In2Ga2AsSbP2 (Pm)
functional: hybrid DFT (HSE06)
shortest distance from Ga to its first shell of neighbours: 2.354 Å
longest distance from Ga to its first shell of neighbours: 2.603 Å